Calculated properties

| compound | space group | case | functional | computed band gap [eV] | observed |
|---|---|---|---|---|---|
| KTaO3 | Pm-3m | +1.5% uniaxial strain along [110] | HSE06 hybrid DFT | 3.43 | unstrained KTaO3 (perovskite, Pm-3m): band gap 3.5 eV |
| MgSc₂Au | P4/mmm | - | HSE06 hybrid DFT | 0.00 | - |
| orthorhombic Sb₂Se₃ | - | - | sX-LDA | 1.17 | band gap 1.2 eV (300 K) |
| Hf₂AsP | R3m | - | r2SCAN meta-GGA | 0.00 | - |
| AlGa3Se2S2 | Pm | - | rVV10 | 0.80 | - |
| BaTa₂O₆ | P3̄1m | biaxially strained by -0.8% in the (0001) plane | DD-r2SCANH | 6.98 | unstrained BaTa2O6 (orthorhombic): band gap 4.1 eV |
| Ca₂PdN₂ | I4/mmm | - | HSE06 hybrid DFT | 0.00 | - |
| TaW₃Nb₂ | Cmm2 | cell parameters taken from TaW₃Mo₂ | DFT-LDA | 0.00 | - |